| compound | system | functional | remark | result |
|---|---|---|---|---|
| clean (001) face of TiSi₂ in the C54 structure | surface Si atom (bonded to Si and 4 Ti, and to Ti of the adsorbate; 0.2 Å below the adsorbate-free surface's top heavy atom; one of 2 alike) beside reacted TiCl4 (split into Cl3Ti (on Si and Ti) and Cl (on Ti)), areal coverage of 0.64 per square nanometer | r2SCAN+rVV10 | the thin slab distorts; the surface is metastable, as it has a lower form; other products may be lower | d(Si–Si) 2.41 Å; minimum Si–Ti bond length 2.47 Å; Si-Ti bond length (max) 2.78 Å; Si(surface)-Ti(adsorbate) bond distance 2.38 Å |
| Si(110) slab with every first-layer Si singly terminated by H | surface Si atom (bonded to 3 Si, and to O of the adsorbate; level with the adsorbate-free surface's top heavy atom) beside reacted MoO2Cl2 (turned into Cl2HMoO2 (with H from the slab, on Si)), areal coverage of 0.80 per square nanometer | r2SCAN+rVV10 | other products may be lower | d(Si–Si) 2.35 Å; Si(surface)-O(adsorbate) bond distance 1.67 Å |